formula & symmetry & system & theory & remark & result \\
\hline
Pb3S2Te(010) slab & C2/c, #15 & 13.0 Å film & PBEsol & - & valence band maximum below the vacuum level 4.71 eV \\
HfTi2VO8 & Cm, #8 & Va_O[0] defect (site 3 of 8), 36-atom cell & HSE06 & - & average nearest-neighbor outward relaxation at the defect site 0.434 Å; maximum displacement of a host atom from its unrelaxed position 0.463 Å \\
ThSi2-type yttrium disilicide & - & K_Y defect, 10% K & PBEsol & - & mean density of states in a window of roughly ±0.4 eV centred on E_F 0.416 states/eV per atom \\
BaZn2Si2 & I4/mmm, #139 & - & PBEsol & - & mean density of states in a window of roughly ±0.4 eV centred on E_F 0.190 states/eV per atom \\
ScGa3Al3N7 & R3m, #160 & - & HSE06 & doubtful: it includes the strain energy of another functional's geometry & ΔE_f -0.86 eV per atom \\
ZrCu3 & C2/m & neutral Cu-on-Zr antisite (16-fold site), 36-atom cell & HISS & - & mean density of states in a window of roughly ±0.4 eV centred on E_F 0.573 states/eV per atom \\
Ba2WO5 & Pnma & Co substituting for W, 1 in 4 & PBEsol & - & calculated E_LUMO − E_HOMO 0.132 eV \\
W8Mo & I4/mmm, #139 & N_i[0] defect, 27-atom cell & r2SCAN+SOC & - & mean density of states in a window of roughly ±0.4 eV centred on E_F 0.486 states/eV per atom \\
ordered W0.75Mo0.25Mn2 & P3m1, #156 & W_Mn[0] defect (site 1 of 4), 36-atom cell & HSE06 & - & mean density of states in a window of roughly ±0.4 eV centred on E_F 0.829 states/eV per atom \\
SnSeS & - & atomically thin sheet & rSCAN & - & valence band maximum below the vacuum level 6.55 eV \\
ordered ZnSn0.5Ge0.5N2 & Pc, #7 & - & PBEsol & - & mean atomic volume 12.3 Å3/atom \\
CdTiTeO6 & P312, #149 & - & MACE-MPA-0+D3(BJ) (machine-learned potential) & - & Hill shear modulus 55.84 GPa; Young's modulus (Voigt–Reuss–Hill average) 146.4 GPa; elastic stiffness constant C11 258.6 GPa; elastic stiffness constant C12 125.5 GPa; elastic stiffness constant C13 75.54 GPa; elastic stiffness constant C33 152.4 GPa \\
alpha-cristobalite germanium oxide(101) slab & P41212, #92 & 12.3 Å film & optB86b-vdW & doubtful: it includes the strain energy of another functional's geometry & surface formation energy 0.54 J/m^2 \\
WMoRu5Co & Amm2 & Ga substituting for Co, 1 in 4 & r2SCAN+rVV10 & doubtful: it includes the strain energy of another functional's geometry & substitutional energy -0.72 eV \\
ZrAuInSn & Pmmm, #47 & - & LDA & - & mean density of states in a window of roughly ±0.4 eV centred on E_F 0.429 states/eV per atom \\
Ba3Cu2O5 & Immm, #71 & - & MACE-MPA-0 (machine-learned potential) & - & ΔE_f -1.92 eV per atom \\
ordered In0.375Ga0.375Al0.25As & Cm, #8 & - & HSE06 & - & calculated largest energy gap near the Fermi level 0.771 eV; calculated E_LUMO − E_HOMO 0.771 eV \\
A15 V3Co & - & Li_Co defect, 1 in 8 & PBEsol & - & substitutional energy 2.71 eV \\
Pd5In2Ge(100) slab & Pbam, #55 & 11.2 Å film & r2SCAN & - & mean density of states in a window of roughly ±0.2 eV centred on E_F 0.353 states/eV per atom \\
V4AuSiC2 & P-6m2, #187 & - & PBEsol & - & ΔE_f -0.54 eV per atom \\
WAlO4 & C2/m, #12 & - & mTASK & - & calculated largest energy gap near the Fermi level 1.714 eV; calculated E_LUMO − E_HOMO 1.714 eV \\
VPd2Cu & - & (110) slab, about 8 Å thick, with Li for the outermost Cu & PBEsol & - & nearest-neighbor distance averaged over all atoms 2.486 Å; thickness t measured between outermost atomic centres 6.425 Å; shortest interatomic distance between a substituted site and the remainder of the film 2.653 Å \\
ordered TiIn0.8Al0.2(110) slab & P4/mmm, #123 & 8.3 Å film & r2SCAN+rVV10 & - & mean density of states in a window of roughly ±0.2 eV centred on E_F 1.091 states/eV per atom \\
CdIn2O4 & I41/amd & Ge substituting for Cd, 1 in 4 & PBEsol & doubtful & calculated largest energy gap near the Fermi level 0.313 eV \\
ordered RbAuSe0.5Te0.5 & Amm2, #38 & - & SG4 & - & effective mass of electrons 0.49 m_e \\
Mg2Zr3Pd3 & P63/mcm, #193 & Mg_Zr[0] defect, 32-atom cell, from the pure elements & LDA & doubtful: it includes the strain energy of another functional's geometry & energy of formation 0.12 eV \\
Sr2TiPbO6 & P21/c & N substituting for O (site 2 of 3), 1 in 24 & r2SCAN & - & total magnetic moment per cell 1 μ_B; largest single-site spin moment (m_max) 0.716 μ_B \\
TiIr2(100) slab & Cmmm, #65 & 5.8 Å film & r2SCAN & - & surface formation energy 3.19 J/m^2 \\
TiCo2Ni & P4/mmm, #123 & Va_Co[0] defect, 32-atom cell, from the pure elements & PBEsol & - & energy of formation 1.96 eV \\
WCo2Pt(100) slab & I-4m2, #119 & 9.1 Å film & r2SCAN+rVV10 & - & calculated electronic band gap 0.00 eV \\
Ni3Ag6In2 & C2/m, #12 & - & PBEsol & - & mean density of states in a window of roughly ±0.4 eV centred on E_F 0.536 states/eV per atom \\
Pd5HgSe & P4/mmm, #123 & Pd_i[0] defect, 28-atom cell & r2SCAN & - & maximum displacement of a host atom from its unrelaxed position 0.141 Å \\